First-principles data

[r²SCAN] Cr3Mo8N12 (P-31m): atomic volume = 10 Å³/atom
[r²SCAN] CsMgBi (P213): atomic volume = 42 Å³/atom
[r²SCAN] B6TeO12 (R-3): atomic volume = 12 Å³/atom
[r²SCAN] RbSrBi (Pnma): atomic volume = 44 Å³/atom